DFT results

formula, space group, system, method, remark, result
Ir(acac)(CO)₂ adsorbed on Ir(211) precovered with 5.5 H per nm², -, "1.82 nm² cell, acac: acetylacetonate", optB88-vdW//rev-vdW-DF2, the same calculation in rev-vdW-DF2 missed its lab check on clean surfaces; an adsorbed state may be short-lived, chemisorption or physisorption energy (negative if bound) -2.71 eV; shift in adsorption energy vs. the clean surface (positive if weaker) 1.53 eV
zircon (ZrSiO₄), -, "H–P complex (Hᵢ–P_{Si}), charge -1, spin 1/2, about C1 symmetry, nucleus: Si with 4 O at 1.62 to 1.63 Å, 3.01 Å from the atom with the most spin", DD-PBE0 on HSE06 geometries, this charge is never the stable one; the isotropic part lacks core polarization, ²⁹Si isotropic hyperfine coupling constant -0.65 MHz; anisotropic HF interaction constant b for ²⁹Si (defined by A∥ = a + 2b) -0.41 MHz
decomposition of adsorbed SiH₃CH₃ to adsorbed CH₃ and adsorbed SiH₃ on the Pt(111) surface, -, -, optB88-vdW//rev-vdW-DF2, "the same calculation in rev-vdW-DF2 missed its lab check; it probably has a faster way to split; only an estimate, as no saddle converged; a reactant or product has no intact minimum", apparent activation energy relative to the gas-phase reactant -0.25 eV
amorphous ternary oxide containing indium and gallium in a mole ratio of 1 to 2, -, "O atom (bonded to 3 In; 3.33 Å from the defect) at an O vacancy holding two H (charge 0; as two H on metals; the missing O was bonded to 1 In and 2 Ga; nearest metals Ga at 2.0 Å, Ga at 2.2 Å, In at 2.3 Å, Ga at 2.8 Å and Ga at 3.5 Å)", DFT (r2SCAN), not checked against measurements; a learned potential made the glass; with the core hole its sign may differ, "initial-state ΔBE(O 1s) vs. the O mean in the defect-free film -0.40 eV; ΔE_B(O 1s, initial state) with respect to the same site in the defect-free cell 0.01 eV"
Ni at the bcc Mo Σ13 (431)[1̄11] symmetric tilt boundary, -, "solute swapped for a Mo atom 2.9 Å from the plane of the boundary, one per 1.01 nm² of boundary area", DFT (r2SCAN), this method missed its lab check, segregation energy relative to a substitutional site in bulk Mo (negative = favorable segregation) -0.19 eV
monoclinic ZrO₂, "P2₁/c, no. 14", "C–Al complex (C_{O}–Al_{Zr}), defect charge +1, O site with CN = 3, host d(O–Zr) = 2.05–2.16 Å", DFT (r2SCAN), such values missed their lab check, "mean initial-state O 1s binding energy shift of 2 atoms at 3.1 Å from the defect centre, relative to the pristine crystal 0.28 eV; initial-state ΔE_B(O 1s), defective minus perfect crystal, for a single atom 3.4 Å from the defect centre (lower signed value of 2 site types there) 0.09 eV; initial-state ΔE_B(O 1s) w.r.t. perfect crystal (one atom at r = 3.4 Å from defect center, higher-valued of 2 site types at this r) 0.29 eV; initial-state O 1s core-level binding energy shift relative to the pristine crystal for an atom 3.5 Å from the defect center 0.46 eV; initial-state O 1s core-level binding energy shift relative to the pristine crystal for an atom 4.3 Å from the defect center 0.13 eV; initial-state O 1s core-level binding energy shift relative to the pristine crystal for an atom 5.3 Å from the defect center 0.45 eV"
GaAs, F-43m, "Ga vacancy at the perfect screw dislocation, Burgers vector 1/2⟨110⟩, line along ⟨110⟩, core structure: glide set, reconstructed with a double period, one defect per 16.0 Å of line", HSE06 on r2SCAN geometries, the same calculation in r2SCAN missed its lab check in Si; may include the metastable core's own relaxation, "segregation energy from the bulk (charge state -2) to the dislocation core (charge state -1), Fermi level at mid-gap, sign chosen so that positive means attraction 1.98 eV; segregation energy to the dislocation for charge state +1, sign chosen so that positive means attraction 2.04 eV; segregation energy to the dislocation for charge state -1, sign chosen so that positive means attraction 2.26 eV; segregation energy to the dislocation for charge state -2, sign chosen so that positive means attraction 1.45 eV; segregation energy to the dislocation for charge state -3, sign chosen so that positive means attraction 0.94 eV"
clean (111) surface of rhodium, -, "W atom (bonded to O and 4 Cl, and to 2 Rh of the surface) of intact adsorbed WOCl4, surface concentration Γ = 1.01 nm⁻²", PBEsol ΔSCF on r2SCAN+rVV10 geometries, "its lab check passed, but had no case like this; partly dissociated, with a bond stretched by over 18%; its calibration, in a metal, may not carry over; at best metastable, as a reacted form is lower; less sure for a transition metal in a compound", W 4f7/2 core-level binding energy relative to E_F (calibrated against one experimental peak) 32.90 eV
polar orthorhombic (Pca21) Hf0.5Zr0.5O2 with Ag on 6.25% of the cation sites and compensating vacancies on 4.69% of the O sites, -, "stress-free, one quasi-random Hf15Zr15Ag2O61 cell, single domain, axis 1 the long one and 3 along the polarization as counted from fluorite", hybrid DFT (HSE06), not checked against measurements, piezoelectric modulus d31 6.9 pm/V; piezoelectric modulus d32 -5.9 pm/V; piezoelectric modulus d15 7.1 pm/V; piezoelectric modulus d24 13.1 pm/V
Si_Hf defect near the orthorhombic Hf₀.₅Zr₀.₅O₂(100)/amorphous SiO₂ interface, -, "6.3 Å deep on the o-Hf₀.₅Zr₀.₅O₂ side of interface 1, site bound to 7 O", TASK, one site in one model; the same calculation in HSE06 missed its lab check, ε(0/-2) − E_VBM (orthorhombic Hf₀.₅Zr₀.₅O₂) 4.89 eV
"hydroxylated α-cristobalite SiO₂(101) (single silanols, 4.9 OH/nm²)", -, "band of the O-H stretch of weakly hydrogen-bonded OH bonded to Si (one mode per cell) at the reacting site before the step O-MoCl4* + H2O → O-MoCl3(OH)* + HCl (earlier: MoCl5 binds at O-H and loses Cl as HCl), lateral cell size 1.6 nm²", r2SCAN+rVV10, not checked against measurements, I_IR per cell (E ⊥ surface) 9.3 km/mol
a-In–Ga–Zn–O with cation ratio In:Ga:Zn = 5:1:3, -, "In atom (bonded to 5 O at 2.04 to 2.38 Å), pristine, quenched model 5", HSE06 on r2SCAN geometries, "such values missed their lab check, which had only other elements; a learned potential made the glass", ¹¹⁵In quadrupolar coupling constant C_Q 202 MHz
reaction AlH3(N(CH3)3)* → AlH2(N(CH3)3)* + H* on Al-terminated θ-CuAl2(001) precovered with 2.2 hfac per nm², -, "1.83 nm² cell, hfac: hexafluoroacetylacetonate", harmonic transition-state theory on optB88-vdW//rev-vdW-DF2, "the same calculation in rev-vdW-DF2 missed its lab check on clean surfaces' barriers; the layer has a lower arrangement that the search missed; counts from the reactant's rearranged layer; the top may be too high, as its layer is in a higher form than the reactant's; the search may have missed a lower arrangement of the layer; may be too fast, as any rise to the separated fragments isn't counted", "log10 γ (reaction probability per gas-phase collision with the surface, no blocking by the layer, 300 °C) 0.0"
diamond-cubic Ge, Fd-3m, "B on Ge's site next to interstitial F, at the measured lattice, charge 0, Cs symmetry", DFT (PBEsol), -, "bond length r(F–B) at the defect centre (64-site cell, one-point Brillouin-zone sampling) 1.470 angstrom"
amorphous In-Zn oxide (In:Zn = 1:1), -, "Zn atom (bonded to 4 O; 3.95 Å from the defect) at interstitial H (charge -1; as a hydroxyl; nearest metals In at 2.2 Å, Zn at 2.3 Å, Zn at 2.3 Å, Zn at 2.5 Å and Zn at 2.8 Å)", DFT (r2SCAN), "not checked against measurements; a learned potential made the glass; it may ionize in a larger cell; metals trap two of the electrons, and in HSE06 such forms are almost never as stable as charge +1; without the cell's charged background, about 0.2 eV higher per unit of positive charge; with the core hole its sign may differ", "initial-state ΔBE(Zn 1s) vs. the Zn mean in the defect-free film 0.07 eV; ΔE_B(Zn 1s, initial state) with respect to the same site in the defect-free cell -0.12 eV"
corundum (Al₂O₃), -, "Ge–Ca complex (Ge_{Al}–Ca_{Al}), spin-1 center in the +2 charge state, symmetry close to C1", DD-PBE0 on HSE06 geometries, -, total spin population on the Al atoms -0.04 electrons; total spin population on the Ca atoms 0.03 electrons; total spin population on the Ge atoms 0.00 electrons; total spin population on the O atoms 2.01 electrons
SiHCl₃* → SiHCl₂* + Cl* over Si-terminated tetragonal WSi₂(112) in the presence of 4.0 N(CH₃)₂ per nm², -, simulation cell of 1.24 nm² in the surface plane, r2SCAN+rVV10//rev-vdW-DF2, not checked against measurements, ΔE of reaction with adsorbates at infinite separation -0.78 eV
β-Si₃N₄(0001) with 6.0 NH₂/nm² and 6.0 NH/nm², -, "band of the symmetric N-H stretch of weakly hydrogen-bonded NH2 bonded to Hf and Si (one mode per cell) at the reacting site before the step N-HfCl2(NH2)* + NH3 → N-HfCl(NH2)2* + HCl (earlier: HfCl4 binds at N-H and loses Cl as HCl, then NH3 replaces the grafted group's Cl with NH2, releasing HCl), lateral cell size 1.5 nm²", DFT (PBEsol), -, average length of the bonds undergoing the stretching vibration 1.024 angstrom
Al₃Nb, "I4/mmm, no. 139", "tI8 D0₂₂, shear loading on (001) toward [010], all other stresses relaxed", DFT (r2SCAN), -, stored elastic energy under 21% shear deformation 217.8 meV/atom
amorphous In-Ga-Zn oxide (In:Ga:Zn = 2:1:3), -, "O atom (bonded to 1 In and 2 Ga; 3.89 Å from the defect) at an O vacancy holding one H (charge -1; as H on metal; the missing O was bonded to 3 In and 1 Zn; nearest metals In at 2.0 Å, In at 2.1 Å, Zn at 2.4 Å, Zn at 3.2 Å and Zn at 3.2 Å)", DFT (r2SCAN), "such values missed their lab check; a learned potential made the glass; it may ionize in a larger cell; metals trap two of the electrons, and in HSE06 such forms are almost never as stable as charge +1; includes a lasting rearrangement of the glass", ¹⁷O C_Q 5.21 MHz; asymmetry parameter η of the electric field gradient tensor 0.50
otherwise clean AlN(112̄0), -, "reaction Cl* + H* → HCl(g) (recombinative desorption) at two bonded surface atoms (Al-Cl and N-H), periodic cell with a 1.07 nm² cross section", HSE06-D3(BJ)//r2SCAN+rVV10, r2SCAN+rVV10 missed its lab check on barriers; a lower path may exist; no saddle was found, activation energy 2.71 eV
"Si(100) slab with HBr uptake of 5.1 molecules per square nanometre, built from the bare p(2×2) surface with buckled dimers", -, lateral cell area of 1.18 nm², r2SCAN+rVV10, "a rebuilt layer, which a real surface needn't reach", "mean Bader charge of lifted surface Si bonded to 3 Br from the added atoms, before modification -0.36 e; mean Bader charge on the modified surface, lifted Si bonded to 3 added Br 1.72 e"
short-circuited Re(0001)/Hf₀.₅Zr₀.₅O₂(001)/Re(0001) capacitor with a polar Pca2_1 film, -, "8 cation layers, ordered alloy, hcp Re strained to match the film, abrupt interfaces, single domain, polarization referenced to cubic fluorite", LDA on r2SCAN+rVV10 geometries, the same calculation in r2SCAN+rVV10 missed its lab check; the electrode is strained by up to 5.5%; includes any change in the interface's bonding, n-type Schottky barrier for P away from the electrode relative to P toward it -0.84 eV
ZrHfO₄, "Pc, no. 7", "Y–C complex (Y_{Hf}–C_{O}), polar orthorhombic phase, Hf and Zr in alternate (001) planes, charge 0, spin 1/2, on the O site with 2 Hf and 2 Zr at a mean 2.19 Å, about C1 symmetry, nucleus: O with 2 Zr at 1.99 to 2.15 Å and 1 Y at 2.25 Å, 2.62 Å from the atom with the most spin", DD-PBE0 on HSE06 geometries, "this charge is never the stable one; the sign means little, as η is near 1", ¹⁷O quadrupolar coupling constant C_Q 1.07 MHz
reaction CoCp2(g) + CH3CH2OH(g) → Co(s) + 2 CpH(g) + CH3CHO(g), -, -, ωB97M(2) with measured sublimation enthalpies, the same calculation in ωB97M-V missed its lab check, ΔH(298 K) of reaction 1.69 eV
zinc-blende AlAs, -, "antisite Al on the As sublattice (Al_{As}), M_tot = 2 μ_B at q = +2, M_tot = 3 μ_B at q = +1", hybrid DFT (HSE06), one charge is never the lowest (negative U); from an extrapolated curve; such values missed their lab check, "relaxation energy in charge state +2, from the equilibrium geometry of charge state +1 0.36 eV; Huang–Rhys factor for lattice relaxation after the charge-state change +1 → +2, evaluated in charge state +2 24"
the reaction HfCp2Cl2(g) + 15/8 SiH3Cl(g) → HfSi(s) + 13/8 CpH(g) + 7/8 SiCl2(g) + 15/16 C2H4(g) + 17/8 HCl(g), -, -, RPBE//rev-vdW-DF2, "this method missed its lab check, putting depositions too far uphill", "ΔE_elec of reaction 4.01 eV; Gibbs reaction energy at 200 °C, all gases at 1 bar each 2.10 eV; Gibbs reaction energy at 300 °C, all gases at 1 bar each 1.70 eV; Gibbs reaction energy at 400 °C, all gases at 1 bar each 1.30 eV"
gaseous Pt(OH)F5, -, -, PBE0-D3(BJ)//ωB97X-D3(BJ), "the singlet is spin-contaminated, so the true gap may be twice this; strong spin-orbit coupling is left out", E_S − E_T 11.3 kJ mol⁻¹
"CoCp(CO)2 adsorbed on a free monolayer of MoS2, with one top S in 16 missing", -, "adsorbed without dissociation, 0.72/nm²", RPBE-D3//r2SCAN+rVV10, "not checked against measurements; at best metastable, as a reacted form is lower in r2SCAN+rVV10", "E_slab+ads − E_slab − E_ads,free -0.65 eV"
amorphous ternary oxide containing indium and gallium in a mole ratio of 3 to 1, -, "O atom (bonded to 3 In at 2.14 to 2.28 Å), pristine, quenched model 6", HSE06 on r2SCAN geometries, "such values missed their lab check; a learned potential made the glass; the sign means little, as η is near 1", ¹⁷O C_Q 3.42 MHz
reaction NbI₅* → NbI₄* + I* on Si-terminated NbSi₂(101̄2) precovered with 5.2 I per nm², -, simulation cell of 1.53 nm² in the surface plane, rev-vdW-DF2, "this method missed its lab check on clean surfaces' barriers; it may split as it lands; only an estimate, as no saddle converged", barrier height from the adsorbed reactant to the transition state 0.09 eV
pristine GaN(101̄0), -, "C atom (bonded to 2 H, C and Al; one of 2 alike) of intact adsorbed AlEt3, surface concentration Γ = 1.01 nm⁻²", r2SCAN ΔSCF on r2SCAN+rVV10 geometries, "not checked against measurements; at best metastable, as a reacted form is lower", "XPS chemical shift of C 1s with respect to C bound to 2 H, C and Al in gaseous triethylaluminium -0.82 eV; C 1s core-level shift, initial-state term, relative to C with 2 H, C and Al neighbors in gaseous Al(C2H5)3 0.41 eV; carbon 1s core-level shift, final-state component, relative to C bonded to 2 H, C and Al in gaseous triethylaluminum (TEAl) -1.23 eV"